Compound	Symmetry	Method	Remark	Result
TlMg2InCl6	C2/c, #15	r2SCAN+rVV10	-	V/N 29 Å³ per atom
PbInSe2Br	P21/m, #11	r2SCAN+rVV10	-	calculated E_g 1.4 eV
stannite-type Cu2MnGeTe4	-	r2SCAN+rVV10	-	energy separation to the next valence band of the same spin 0.01 eV
La4NSeS2	P2/m, #10	r²SCAN	-	La 5d PDOS at E_F (states/eV/La atom) 0.67; La 4f PDOS at E_F (states/eV/La atom) 0.13; N 2p PDOS at E_F (states/eV/N atom) 0.058; Se 4p PDOS at E_F (states/eV/Se atom) 0.043; S 3p PDOS at E_F (states/eV/S atom) 0.067
Ru6Ga5Al	Cmmm, #65	r²SCAN	-	free-carrier plasma energy without interband screening 6.81 eV; minimum unscreened plasma energy over polarizations 6.61 eV; lowest plasmon energy ħω_pl 1.99 eV; energy width of the transparent range above the plasmon 0.00 eV; localised surface plasmon Q factor (−ε_1/ε_2) for 633 nm light 0.20; total solar absorptance of an opaque surface 34 %
C5H7Cl3N2O	P21/c, #14	r2SCAN+rVV10 shifted to the HSE06 gap	-	principal refractive index at 589 nm (axis inclined 34° to c) 1.55; refractive index for 589 nm light polarised parallel to the b-axis 1.94; RI at 589 nm (vibration direction 29° from a) 1.97
Ni4RhPt5	P4/mmm	r²SCAN	-	stiffness matrix element C11 395 GPa; stiffness matrix element C12 148 GPa; stiffness matrix element C13 190 GPa; stiffness matrix element C33 307 GPa; stiffness matrix element C44 139 GPa; stiffness matrix element C66 84.9 GPa
Mg2Au6ZnAl	P-1	r²SCAN	-	d_NN(Au–Zn) 2.61 Å; d_NN(Au–Al) 2.63 Å; d_NN(Mg–Au) 2.74 Å
Li4Ge	P213, #198	r2SCAN shifted to the HSE06 gap	-	absorption coefficient at 589 nm from direct transitions 70 per μm; photovoltaic efficiency limit of a 0.5 μm film from direct optical transitions 9.1 %
CsK2AuO2	Pnma, #62	r²SCAN	-	effective electron mass in the b direction 0.59 m₀; conduction-band effective mass along c 2.9 m₀; electron effective mass along a 4.0 m₀
NbFe2Ru	F-43m, #216	r²SCAN	-	imaginary dielectric function ε_2 (interband only) at 0.5 eV 81; imaginary dielectric function ε_2 (interband only) at 0.75 eV 69; imaginary dielectric function ε_2 (interband only) at 1 eV 72; imaginary dielectric function ε_2 (interband only) at 1.25 eV 40; imaginary dielectric function ε_2 (interband only) at 1.5 eV 36; imaginary dielectric function ε_2 (interband only) at 2 eV 26
Pd(BF4)F	P4/n, #85	r2SCAN shifted to the HSE06 gap	-	RI at 589 nm (polarization ⊥ c) 1.50; index of refraction along c at a wavelength of 589 nm 1.91
Hf6CoSn2	P-62m	r²SCAN	-	5d orbital population per Hf atom (occupied states) 3.1; band center ε_5d − E_F of occupied Hf states -1.78 eV; 3d orbital population per Co atom (occupied states) 7.9; band center ε_3d − E_F of occupied Co states -2.12 eV; 5s orbital population per Sn atom (occupied states) 1.3; band center ε_5s − E_F of occupied Sn states -8.13 eV
Rb2AgBrCl3	Amm2, #38	r2SCAN+rVV10	-	E_hull 52 meV atom⁻¹; atomisation energy per atom 2.97 eV per atom; density ρ 3.31 g/cm³
PtInSi	P4/nmm	r²SCAN	-	V/N 19 Å³ per atom
La2RhPdP2O2	P-4m2, #115	r²SCAN	-	perceptual lightness L* 63; CIELAB a* -5; b* (CIELAB color) 4; CIELAB chroma 6
gold trifluoride (AuF3)	R-3c, #167	r²SCAN	-	avg. Bader vol. (Au) 14.9 Å³; avg. Bader vol. (F) 15.5 Å³
DyCuAs2	P4/nmm, #129	r²SCAN	-	5d orbital population per Dy atom (occupied states) 2.2; 3d orbital population per Cu atom (occupied states) 9.7; band center ε_3d − E_F of occupied Cu states -3.03 eV; 4s orbital population per As atom (occupied states) 1.6; band center ε_4s − E_F of occupied As states -11.10 eV; 4p orbital population per As atom (occupied states) 3.7
CaAu4Ge2	C2/m, #12	r²SCAN	-	bulk resistivity times mean free path along the axis where the product is largest 42.1 ×10⁻¹⁶ Ω m²
HfFeAl2	Pnma, #62	r²SCAN	-	V/N 16 Å³ per atom
Ta5Ni4P4	I4/m, #87	r²SCAN	-	average partial charge on tantalum by Bader partitioning 1.12 e; average partial charge on nickel by Bader partitioning -0.12 e; average partial charge on phosphorus by Bader partitioning -1.27 e
Sc5AsS5	C2/m, #12	r²SCAN	metallic, and in good metals electrons carry most of the heat	carrier thermal conductivity at room temperature according to the Wiedemann–Franz law 29 W/mK; Pugh ratio (K/G) 1.46; longitudinal wave velocity 6.84 km s⁻¹; v_t 4.09 km s⁻¹; mean acoustic wave velocity 4.53 km s⁻¹; Θ_D 499 K; minimum lattice contribution to the thermal conductivity 1.1 W/mK
tetragonal potassium hexabromotellurate	-	r2SCAN+rVV10	-	E_form -1.1 eV per atom
Zr4FeCo3	I4/mmm	r²SCAN	-	bulk modulus K 131 GPa